Computed values

Calculations on an O atom (bonded to 2 In and 1 Ga at 1.88 to 2.32 Å) in amorphous indium-gallium oxide (1:1 In:Ga) (quenched sample no. 7, free of defects) with HSE06 on r2SCAN geometries (remark: such values missed their lab check; a learned potential made the glass) yield a ¹⁷O quadrupole coupling C_Q (eQV_zz/h) of 7.45 MHz. Calculations on an O atom (of a hydroxyl; neighbours Zn at 2.01 Å (which has 4 O), Zn at 2.01 Å (5 O), Zn at 2.04 Å (4 O); H at 0.971 Å; 0.97 Å from the defect) at interstitial H (charge +1; as a hydroxyl; nearest metals Zn at 2.2 Å, Zn at 2.3 Å, Zn at 2.5 Å, Zn at 2.7 Å and Zn at 2.7 Å) in amorphous indium-zinc oxide (1:3 In:Zn) with r2SCAN meta-GGA (remark: such values missed their lab check; a learned potential made the glass) yield a ¹⁷O quadrupole coupling C_Q (eQV_zz/h) of -5.91 MHz and an asymmetry parameter η of the electric field gradient tensor of 0.43. Calculations on an O atom (bonded to 2 In, 1 Ga and 1 Zn; 3.36 Å from the defect) at an O vacancy (charge 0; the missing O was bonded to 2 In and 1 Ga; nearest metals In at 1.5 Å, In at 1.8 Å, Ga at 2.2 Å, In at 3.6 Å and Ga at 3.7 Å) in amorphous In-Ga-Zn-O (In:Ga:Zn = 3:2:1) with LAK on r2SCAN geometries (remark: such values missed their lab check; a learned potential made the glass; the structure isn't a minimum in HSE06) yield a ¹⁷O quadrupole coupling C_Q (eQV_zz/h) of 2.92 MHz. With HSE06 on r2SCAN geometries, we obtain for an O atom (bonded to 1 In, 2 Ga and 1 Zn at 1.91 to 2.28 Å) in amorphous In-Ga-Zn-O (In:Ga:Zn = 1:1:4) (quenched sample no. 6, free of defects) (remark: such values missed their lab check; a learned potential made the glass) a ¹⁷O quadrupole coupling C_Q (eQV_zz/h) of 2.68 MHz. Calculations on an O atom (bonded to 1 In and 2 Ga at 1.85 to 2.17 Å) in amorphous indium-gallium oxide (2:1 In:Ga) (quenched sample no. 6, free of defects) with r2SCAN meta-GGA (remark: such values missed their lab check; a learned potential made the glass) yield a ¹⁷O quadrupole coupling C_Q (eQV_zz/h) of 5.83 MHz and an asymmetry parameter η of the electric field gradient tensor of 0.52. Calculations on an O atom (bonded to 1 In, 1 Ga and 1 Zn; 2.72 Å from the defect) at an O vacancy holding one H (charge +1; as H on metal; the missing O was bonded to 1 In and 2 Ga; nearest metals Ga at 2.0 Å, In at 2.1 Å, Ga at 2.2 Å, Ga at 3.1 Å and In at 3.6 Å) in amorphous In-Ga-Zn-O (In:Ga:Zn = 1:4:1) with r2SCAN meta-GGA (remark: such values missed their lab check; a learned potential made the glass) yield a ¹⁷O quadrupole coupling C_Q (eQV_zz/h) of 5.82 MHz and an asymmetry parameter η of the electric field gradient tensor of 0.34. With LAK on r2SCAN geometries, we obtain for an O atom (bonded to 2 Ga and 1 Zn; 3.92 Å from the defect) at interstitial H (charge -1; as a hydroxyl; nearest metals Ga at 2.5 Å, Zn at 2.5 Å, Zn at 2.5 Å, Ga at 3.0 Å and Ga at 3.0 Å) in amorphous gallium-zinc oxide (2:1 Ga:Zn) (remark: such values missed their lab check; a learned potential made the glass; metals trap two of the electrons; includes a lasting rearrangement of the glass) a ¹⁷O quadrupole coupling C_Q (eQV_zz/h) of 4.93 MHz. Calculations on an O atom (bonded to 2 Ga and 1 Zn; 3.61 Å from the defect) at an O vacancy (charge 0; the missing O was bonded to 1 Ga and 3 Zn; nearest metals Ga at 1.4 Å, Zn at 2.0 Å, Zn at 2.4 Å, Zn at 2.5 Å and Ga at 3.4 Å) in amorphous gallium-zinc oxide (1:2 Ga:Zn) with HSE06 on r2SCAN geometries (remark: such values missed their lab check; a learned potential made the glass; includes a lasting rearrangement of the glass) yield a ¹⁷O quadrupole coupling C_Q (eQV_zz/h) of 6.09 MHz. Calculations on an O atom (bonded to 1 In and 2 Ga; to 3 Ga without the defect; 1.89 Å from the defect) at an O vacancy (charge +2; the missing O was bonded to 2 In and 1 Ga; nearest metals In at 1.6 Å, Ga at 2.6 Å, In at 2.6 Å, Ga at 3.1 Å and Ga at 3.6 Å) in amorphous indium-gallium oxide (1:2 In:Ga) with LAK on r2SCAN geometries (remark: such values missed their lab check; a learned potential made the glass; includes a lasting rearrangement of the glass) yield a ¹⁷O quadrupole coupling C_Q (eQV_zz/h) of 6.75 MHz. With LAK on r2SCAN geometries, we obtain for an O atom (bonded to 1 In and 3 Zn; 2.93 Å from the defect) at an O vacancy holding one H (charge +1; as H on metal; the missing O was bonded to 1 In and 2 Zn; nearest metals Zn at 1.8 Å, Zn at 1.9 Å, In at 2.4 Å, In at 3.4 Å and Zn at 3.5 Å) in amorphous In-Zn oxide (In:Zn = 1:1) (remark: such values missed their lab check; a learned potential made the glass) a ¹⁷O quadrupole coupling C_Q (eQV_zz/h) of -1.67 MHz. With LAK on r2SCAN geometries, we obtain for an O atom (bonded to 3 Ga; 3.14 Å from the defect) at interstitial H (charge -1; as a hydroxyl; nearest metals Ga at 2.4 Å, Ga at 2.5 Å, Ga at 2.7 Å, Ga at 2.7 Å and Ga at 2.8 Å) in Ga₂O₃ in the amorphous state (remark: such values missed their lab check; a learned potential made the glass; metals trap two of the electrons) a ¹⁷O quadrupole coupling C_Q (eQV_zz/h) of 5.40 MHz. Calculations on an O atom (bonded to 1 In and 2 Ga; 2.70 Å from the defect) at an O vacancy holding two H (charge +2; as one H on metal and a hydroxyl; the missing O was bonded to 2 Ga and 1 Zn; nearest metals Ga at 1.6 Å, Zn at 2.7 Å, Ga at 2.8 Å, Ga at 2.8 Å and Ga at 3.1 Å) in amorphous In-Ga-Zn-O (In:Ga:Zn = 1:2:1) with LAK on r2SCAN geometries (remark: such values missed their lab check; a learned potential made the glass) yield a ¹⁷O quadrupole coupling C_Q (eQV_zz/h) of 5.16 MHz. With r2SCAN meta-GGA, we obtain for an O atom (bonded to 1 In and 3 Zn; 3.38 Å from the defect) at an O vacancy holding one H (charge +1; as H on metal; the missing O was bonded to 4 Zn; nearest metals Zn at 1.9 Å, Zn at 1.9 Å, Zn at 2.4 Å, Zn at 3.1 Å and Zn at 3.2 Å) in amorphous indium-zinc oxide (1:2 In:Zn) (remark: such values missed their lab check; a learned potential made the glass) a ¹⁷O quadrupole coupling C_Q (eQV_zz/h) of -3.46 MHz and an asymmetry parameter η of the electric field gradient tensor of 0.85. Calculations on an O atom (bonded to 3 In at 2.08 to 2.18 Å) in amorphous indium-zinc oxide (2:1 In:Zn) (quenched sample no. 8, free of defects) with HSE06 on r2SCAN geometries (remark: such values missed their lab check; a learned potential made the glass) yield a ¹⁷O quadrupole coupling C_Q (eQV_zz/h) of 3.35 MHz. Calculations on an O atom (bonded to 4 Zn at 1.80 to 2.25 Å) in amorphous gallium-zinc oxide (1:5 Ga:Zn) (quenched sample no. 3, free of defects) with r2SCAN meta-GGA (remark: such values missed their lab check; a learned potential made the glass; the sign means little, as η is near 1) yield a ¹⁷O quadrupole coupling C_Q (eQV_zz/h) of 2.56 MHz and an asymmetry parameter η of the electric field gradient tensor of 0.91. Calculations on an O atom (bonded to 2 In and 1 Ga at 1.85 to 2.10 Å) in amorphous In-Ga-Zn-O (In:Ga:Zn = 5:1:6) (quenched sample no. 7, free of defects) with r2SCAN meta-GGA (remark: such values missed their lab check; a learned potential made the glass) yield a ¹⁷O quadrupole coupling C_Q (eQV_zz/h) of 5.79 MHz and an asymmetry parameter η of the electric field gradient tensor of 0.26. Calculations on an O atom (bonded to 1 Ga and 2 Zn at 1.86 to 1.92 Å) in amorphous In-Ga-Zn-O (In:Ga:Zn = 2:1:3) (quenched sample no. 3, free of defects) with r2SCAN meta-GGA (remark: such values missed their lab check; a learned potential made the glass) yield a ¹⁷O quadrupole coupling C_Q (eQV_zz/h) of 4.27 MHz and an asymmetry parameter η of the electric field gradient tensor of 0.25. With HSE06 on r2SCAN geometries, we obtain for an O atom (bonded to 3 In and 1 Ga; 3.10 Å from the defect) at an O vacancy (charge 0; the missing O was bonded to 1 In and 2 Zn; nearest metals Zn at 1.7 Å, Zn at 1.8 Å, In at 1.8 Å, In at 3.2 Å and Ga at 3.5 Å) in amorphous In-Ga-Zn oxide (In:Ga:Zn = 3:1:2) (remark: such values missed their lab check; a learned potential made the glass) a ¹⁷O quadrupole coupling C_Q (eQV_zz/h) of 2.91 MHz. With HSE06 on r2SCAN geometries, we obtain for an O atom (bonded to 1 In, 1 Ga and 1 Zn; 3.26 Å from the defect) at interstitial H (charge +1; as a hydroxyl; nearest metals Ga at 2.5 Å, In at 2.7 Å, In at 2.9 Å, Zn at 3.1 Å and Ga at 3.1 Å) in amorphous In-Ga-Zn-O (In:Ga:Zn = 2:3:1) (remark: such values missed their lab check; a learned potential made the glass) a ¹⁷O quadrupole coupling C_Q (eQV_zz/h) of 4.68 MHz. With r2SCAN meta-GGA, we obtain for an O atom (bonded to 3 In and 1 Ga at 2.12 to 2.23 Å) in amorphous In-Ga oxide (In:Ga = 3:1) (defect-free, quenched sample 7) (remark: such values missed their lab check; a learned potential made the glass) a ¹⁷O quadrupole coupling C_Q (eQV_zz/h) of -2.45 MHz and an asymmetry parameter η of the electric field gradient tensor of 0.54. With LAK on r2SCAN geometries, we obtain for an O atom (bonded to 2 In, 1 Ga and 1 Zn; 2.78 Å from the defect) at an O vacancy with one H 3.5 Å away (charge -1; as H on metal; the missing O was bonded to 1 In and 3 Zn; the metals nearest to the vacant site are In at 1.6 Å, In at 1.8 Å, Zn at 2.0 Å, Zn at 3.6 Å and In at 3.9 Å) in amorphous InGaZnO4 (cooled at 270 K/ps) (remark: such values missed their lab check; a learned potential made the glass; metals trap two of the electrons, and in HSE06 such forms are almost never as stable as charge +1; includes a lasting rearrangement of the glass; the sign means little, as η is near 1) a ¹⁷O quadrupole coupling C_Q (eQV_zz/h) of 3.33 MHz. With r2SCAN meta-GGA, we obtain for an O atom (bonded to 2 Ga; to 2 Ga and 1 Zn without the defect; 1.55 Å from the defect) at interstitial H (charge -1; as a hydroxyl; nearest metals Ga at 2.3 Å, Ga at 2.4 Å, Ga at 2.4 Å, Zn at 2.7 Å and Ga at 3.1 Å) in amorphous Ga-Zn oxide (Ga:Zn = 5:1) (remark: such values missed their lab check; a learned potential made the glass; metals trap two of the electrons; includes a lasting rearrangement of the glass) a ¹⁷O quadrupole coupling C_Q (eQV_zz/h) of 4.15 MHz and an asymmetry parameter η of the electric field gradient tensor of 0.78. Calculations on an O atom (bonded to 2 In and 1 Ga; 2.59 Å from the defect) at an O vacancy with one H 3.0 Å away (charge -1; as H on metal; the missing O was bonded to 3 Ga; the metals nearest to the vacant site are Ga at 1.4 Å, Ga at 1.7 Å, Ga at 2.2 Å, Ga at 3.5 Å and Ga at 3.5 Å) in amorphous In-Ga oxide (In:Ga = 1:5) with HSE06 on r2SCAN geometries (remark: such values missed their lab check; a learned potential made the glass; metals trap two of the electrons, and in HSE06 such forms are almost never as stable as charge +1; includes a lasting rearrangement of the glass) yield a ¹⁷O quadrupole coupling C_Q (eQV_zz/h) of 6.27 MHz. With LAK on r2SCAN geometries, we obtain for an O atom (bonded to 3 In; 3.33 Å from the defect) at interstitial H (charge -1; as H on metal; nearest metals Zn at 1.6 Å, In at 1.9 Å, Ga at 2.8 Å, In at 2.9 Å and Ga at 3.0 Å) in amorphous In-Ga-Zn-O (In:Ga:Zn = 4:1:1) (remark: such values missed their lab check; a learned potential made the glass; usually not the lowest form at this charge; includes a lasting rearrangement of the glass) a ¹⁷O quadrupole coupling C_Q (eQV_zz/h) of 3.23 MHz. With r2SCAN meta-GGA, we obtain for an O atom (bonded to 2 Ga and 1 Zn; to 3 Ga and 1 Zn without the defect; 3.91 Å from the defect) at interstitial H (charge -1; as a hydroxyl; nearest metals Ga at 2.4 Å, Ga at 2.6 Å, Zn at 2.7 Å, Ga at 2.8 Å and Ga at 2.8 Å) in amorphous gallium-zinc oxide (1:1 Ga:Zn) (remark: such values missed their lab check; a learned potential made the glass; metals trap two of the electrons) a ¹⁷O quadrupole coupling C_Q (eQV_zz/h) of 5.35 MHz and an asymmetry parameter η of the electric field gradient tensor of 0.20. Calculations on an O atom (bonded to 3 In; 2.87 Å from the defect) at an O vacancy (charge 0; the missing O was bonded to 4 In; nearest metals In at 1.9 Å, In at 1.9 Å, In at 2.3 Å, In at 2.4 Å and In at 3.8 Å) in amorphous indium-zinc oxide (5:1 In:Zn) with r2SCAN meta-GGA (remark: such values missed their lab check; a learned potential made the glass; it may ionize in a larger cell) yield a ¹⁷O quadrupole coupling C_Q (eQV_zz/h) of 6.56 MHz and an asymmetry parameter η of the electric field gradient tensor of 0.26. With HSE06 on r2SCAN geometries, we obtain for an O atom (bonded to 2 In and 1 Zn; 3.93 Å from the defect) at interstitial H (charge +1; as a hydroxyl; nearest metals In at 2.6 Å, In at 2.7 Å, Ga at 2.7 Å, In at 2.8 Å and In at 3.0 Å) in amorphous In-Ga-Zn-O (In:Ga:Zn = 2:1:2) (remark: such values missed their lab check; a learned potential made the glass) a ¹⁷O quadrupole coupling C_Q (eQV_zz/h) of 5.38 MHz.